DFT results

bare tetragonal SrTiO3(001), TiO2-ended, ordered monolayer of the carboxylic acid C9H18O2 (R-COOH → RCOO* + H*, R = octyl, H* on a surface anion) / BEEF-vdW on rev-vdW-DF2 geometries (remark: not checked against measurements; a small difference, which magnifies errors) / reaction energy per additional molecule as coverage goes from 3.30 to 4.95 nm⁻² (negative if favourable) -0.7 eV
bare Cu(100), ordered monolayer of the sulfonic acid C4H10O3S (R-SO3H → RSO3* + ½ H2, R = butyl) / BEEF-vdW on rev-vdW-DF2 geometries (remark: not checked against measurements; a small difference, which magnifies errors) / reaction energy per additional molecule as coverage goes from 3.94 to 4.51 nm⁻² (negative if favourable) -0.9 eV / reaction energy per additional molecule as coverage goes from 4.51 to 5.26 nm⁻² (negative if favourable) 0.6 eV
bare rutile SnO2(110), ordered monolayer of the sulfonic acid C6H6O3S (R-SO3H → RSO3* + H*, R = phenyl, H* on a surface anion) / BEEF-vdW on rev-vdW-DF2 geometries (remark: not checked against measurements; sensitive to the slab's thickness; a small difference, which magnifies errors; at one density or more, not every molecule is bonded to the surface) / reaction energy per additional molecule as coverage goes from 3.11 to 4.66 nm⁻² (negative if favourable) -0.2 eV
clean Nb(110), ordered monolayer of the phosphonic acid C6H7O3P (R-PO(OH)2 → RPO3H* + ½ H2, R = phenyl) / BEEF-vdW on rev-vdW-DF2 geometries (remark: not checked against measurements; a small difference, which magnifies errors; at one density or more, a packing that reacted further is lower, so the layer may not last) / reaction energy per additional molecule as coverage goes from 4.34 to 5.21 nm⁻² (negative if favourable) 2.0 eV
bare (10-10) surface of GaN, ordered monolayer of the carboxylic acid C12H25NO2 (R-COOH → RCOO* + H*, R = 11-aminoundecyl, H* on a surface anion) / r²SCAN+rVV10 on rev-vdW-DF2 geometries (remark: not checked against measurements; a small difference, which magnifies errors) / reaction energy per additional molecule as coverage goes from 2.43 to 3.04 nm⁻² (negative if favourable) -4.7 eV / reaction energy per additional molecule as coverage goes from 3.04 to 4.06 nm⁻² (negative if favourable) -3.2 eV
bare Pt(111), ordered monolayer of the phosphonic acid C18H39O3P (R-PO(OH)2 → RPO3* + H2, R = octadecyl) / r²SCAN+rVV10 on rev-vdW-DF2 geometries (remark: not checked against measurements; a small difference, which magnifies errors) / reaction energy per additional molecule as coverage goes from 3.75 to 4.28 nm⁻² (negative if favourable) -2.3 eV / reaction energy per additional molecule as coverage goes from 4.28 to 5.00 nm⁻² (negative if favourable) -0.7 eV
clean Ru(0001), ordered monolayer of the phosphonic acid C18H39O3P (R-PO(OH)2 → RPO3* + H2, R = octadecyl) / rev-vdW-DF2 (remark: not checked against measurements; a small difference, which magnifies errors) / reaction energy per additional molecule as coverage goes from 3.17 to 3.97 nm⁻² (negative if favourable) -4.0 eV / reaction energy per additional molecule as coverage goes from 3.97 to 4.54 nm⁻² (negative if favourable) -3.6 eV
bare (10-10) surface of AlN, ordered monolayer of the phosphonic acid C12H27O3P (R-PO(OH)2 → RPO3H* + H*, R = dodecyl, H* on a surface anion) / rev-vdW-DF2 (remark: not checked against measurements; a small difference, which magnifies errors; at one density or more, protons moved, so the layer isn't quite the equation's product; at one density or more, the molecules pull a cation off the surface, and may etch it) / reaction energy per additional molecule as coverage goes from 3.24 to 4.32 nm⁻² (negative if favourable) -3.8 eV
bare (100) surface of TiN, ordered monolayer of the alcohol C10H5F17O (R-OH → RO* + ½ H2, R = 1H,1H,2H,2H-perfluorodecyl) / r²SCAN+rVV10 on rev-vdW-DF2 geometries (remark: not checked against measurements; a small difference, which magnifies errors) / reaction energy per additional molecule as coverage goes from 2.80 to 3.20 nm⁻² (negative if favourable) -3.2 eV / reaction energy per additional molecule as coverage goes from 3.20 to 3.74 nm⁻² (negative if favourable) -2.1 eV
clean Co(0001), ordered monolayer of the carboxylic acid C13H10O2 (R-COOH → RCOO* + ½ H2, R = biphenyl-4-yl) / r²SCAN+rVV10 on rev-vdW-DF2 geometries (remark: not checked against measurements; a small difference, which magnifies errors) / reaction energy per additional molecule as coverage goes from 3.17 to 3.81 nm⁻² (negative if favourable) -2.5 eV / reaction energy per additional molecule as coverage goes from 3.81 to 4.76 nm⁻² (negative if favourable) -2.0 eV
uncoated wurtzite-phase ZnO (10-10), ordered monolayer of the sulfonic acid C4H10O3S (R-SO3H → RSO3* + H*, R = butyl, H* on a surface anion) / BEEF-vdW on rev-vdW-DF2 geometries (remark: not checked against measurements; a small difference, which magnifies errors) / reaction energy per additional molecule as coverage goes from 2.39 to 2.98 nm⁻² (negative if favourable) -3.0 eV / reaction energy per additional molecule as coverage goes from 2.98 to 3.98 nm⁻² (negative if favourable) -1.4 eV
bare W(110), ordered monolayer of the thiol C11H25NS (R-SH → RS* + ½ H2, R = 11-aminoundecyl) / BEEF-vdW on rev-vdW-DF2 geometries (remark: not checked against measurements; a small difference, which magnifies errors) / reaction energy per additional molecule as coverage goes from 3.54 to 4.04 nm⁻² (negative if favourable) -1.7 eV / reaction energy per additional molecule as coverage goes from 4.04 to 4.72 nm⁻² (negative if favourable) -2.8 eV
bare monoclinic ZrO2(-111), ordered monolayer of the carboxylic acid C7HF5O2 (R-COOH → RCOO* + H*, R = pentafluorophenyl, H* on a surface anion) / optB88-vdW on rev-vdW-DF2 geometries (remark: not checked against measurements; a small difference, which magnifies errors) / reaction energy per additional molecule as coverage goes from 2.25 to 3.38 nm⁻² (negative if favourable) -2.8 eV
bare Ni(111), ordered monolayer of the thiol C10H5F17S (R-SH → RS* + ½ H2, R = 1H,1H,2H,2H-perfluorodecyl) / rev-vdW-DF2 (remark: not checked against measurements; a small difference, which magnifies errors) / reaction energy per additional molecule as coverage goes from 2.40 to 2.75 nm⁻² (negative if favourable) -2.1 eV / reaction energy per additional molecule as coverage goes from 2.75 to 3.21 nm⁻² (negative if favourable) -2.8 eV
clean Al(111), ordered monolayer of the alcohol C10H5F17O (R-OH → RO* + ½ H2, R = 1H,1H,2H,2H-perfluorodecyl) / BEEF-vdW on rev-vdW-DF2 geometries (remark: not checked against measurements; a thicker slab binds a little more weakly; a small difference, which magnifies errors) / reaction energy per additional molecule as coverage goes from 2.42 to 2.90 nm⁻² (negative if favourable) -1.0 eV / reaction energy per additional molecule as coverage goes from 2.90 to 3.63 nm⁻² (negative if favourable) -1.8 eV
clean Au(111), ordered monolayer of the phosphonic acid C2H7O3P (R-PO(OH)2 → RPO3H* + ½ H2, R = ethyl) / BEEF-vdW on rev-vdW-DF2 geometries (remark: not checked against measurements; without the herringbone reconstruction; a small difference, which magnifies errors) / reaction energy per additional molecule as coverage goes from 3.43 to 3.92 nm⁻² (negative if favourable) 0.2 eV / reaction energy per additional molecule as coverage goes from 3.92 to 4.58 nm⁻² (negative if favourable) 0.0 eV